Calculated properties

At the PBEsol level, GaMn2Ti (No. 225) (remark: doubtful) shows a mean atomic volume of 12.6 Å³ per atom.
At the HSE06 level, PdK2H6 (No. 225) shows a mean atomic volume of 15.3 Å³ per atom.
At the PBEsol level, Y4SiPTeSe (No. 74) (C2/m ordered phase, 50% dissimilar pairs) shows a mean atomic volume of 24.4 Å³ per atom.
At the PBEsol level, ordered In0.875Ga0.125Sb (No. 115) shows a mean atomic volume of 33.9 Å³ per atom.
According to r2SCAN+D3(BJ), Al4GaN2As3 (No. 119) (under 12 GPa) has a mean atomic volume of 15.1 Å³ per atom.
At the LDA level, Al2PtTi (No. 123) shows a mean atomic volume of 14.7 Å³ per atom.
At the rVV10 level, Nb2FeS6 (No. 9) shows a mean atomic volume of 18.9 Å³ per atom.
At the r2SCAN level, ScBiSn2Se2S3 (No. 8) (+2.4% biaxial strain parallel to (001)) shows a mean atomic volume of 28.0 Å³ per atom.
At the EAM (force field) level, Co2PdFe2 (C2/m) shows a mean atomic volume of 11.9 Å³ per atom.
At the SevenNet-0 (machine-learned potential) level, NbGaF8 (No. 65) shows a mean atomic volume of 14.6 Å³ per atom.
According to r2SCAN, Hf2ZrMo3N6 (P-62m) has a mean atomic volume of 11.0 Å³ per atom.
At the BEEF-vdW level, CaZrN2 (R-3m) shows a mean atomic volume of 13.5 Å³ per atom.
At the PBEsol level, Al3InBAs5 (No. 160) shows a mean atomic volume of 22.1 Å³ per atom.
At the PET-MAD-S 1.6 (machine-learned potential) level, RaSr2PdO5 (Immm) shows a mean atomic volume of 15.6 Å³ per atom.
At the PET-OMat-S (machine-learned potential) level, Cu5Rh2Ni (No. 47) shows a mean atomic volume of 12.4 Å³ per atom.
At the rVV10 level, NS2 (No. 2) (under 4.5 GPa) shows a mean atomic volume of 15.9 Å³ per atom.